Ra3Hg (P63/mmc) by r²SCAN -> formation energy from the elements -0.08 eV atom⁻¹